DFT results

the reaction TaI5* → TaI4* + I* on Al-terminated Al3Ta(110) precovered with 5.7 I per nm² (1.4 nm² cell) was studied in optB88-vdW//rev-vdW-DF2 (remark: the same calculation in rev-vdW-DF2 missed its lab check on clean surfaces' barriers; the layer rearranges into a higher form than its reference, and a lower one may exist; no saddle was found on the path), where its energy barrier of the proposed pathway from the adsorbed reactant equals 0.59 eV.

the reaction MoO2Br2* → MoOBr2* + O* on Si-terminated Mo3Si(110) precovered with 7.4 Br per nm² (1.35 nm² cell) was studied in rev-vdW-DF2 (remark: this method missed its lab check on clean surfaces' barriers; the layer rearranges into a higher form than its reference, and a lower one may exist; no saddle, and the path may rise further), where its energy barrier of the proposed pathway from the adsorbed reactant equals 0.64 eV.